Q: What does r²SCAN+U give for Zn7BeFe4(PO4)8 (P1, #1)?
A: The bulk modulus B_0 is 118 GPa.

Q: What does r2SCAN give for monazite-type ThSiO4(1 1 0) surface?
A: The IP is 7.2 eV.

Q: What does r2SCAN give for TaGe (Pnma)?
A: The D_calc is 12.71 g/cm³, the energy relative to the most stable decomposition products is 264 meV/atom, the E_coh is 5.95 eV/atom and the DOS at E_F is 0.67 per eV per atom.

Task: estimate the r2SCAN result for InSiS3(0001) surface (R-3, #148).
Answer: surface formation energy 0.0 J/m^2

Task: estimate the r2SCAN result for W15IrB16 (C2, #5).
Answer: ΔH_f -0.3 eV/atom

Q: What does HSE06 give for Al3GeCN3 (Pm, #6)?
A: The calculated smallest valence-to-conduction band separation at the same k-point is 4.72 eV, the D_calc is 3.97 g/cm³ and the energy relative to the most stable decomposition products is 217 meV/atom.

Task: estimate the r2SCAN result for Rb2MnO4 (Pnma, #62) (remark: the magnetic order is undecided).
Answer: maximum on-site magnetic moment 0.74 Bohr magnetons, magnetic polarization J 0.09 T and energy advantage of parallel spin alignment over the best alternative arrangement 1 meV per magnetic atom

Task: estimate the r2SCAN result for W2Al (P4_2/mnm, #136).
Answer: bulk modulus B_0 251 GPa

Task: estimate the r²SCAN+rVV10 result for Mg3Hg12RuS16(1 3 1) surface (Fmm2, #42).
Answer: surface formation energy 0.5 J/m^2

Task: estimate the r²SCAN+rVV10 result for SrCd2Cl6 (Pbcn, #60).
Answer: total magnetic moment per atom 0.0 μB/atom

Q: What does r2SCAN give for interstitial B in Li5Sr2Pd5 (Pmmm)?
A: The binding energy of an extra boron atom to the host lattice is -0.82 eV, the relaxation volume Ω_rel of an interstitial boron atom is 15.9 Å^3 and the change in total cell magnetisation on addition of one boron atom is 0.00 Bohr magnetons.

Q: What does HSE06 give for BaGd2CuO5 (Pnma, #62)?
A: The calculated smallest valence-to-conduction band separation at the same k-point is 3.74 eV and the calculated electronic band gap E_g with SOC included is 3.63 eV.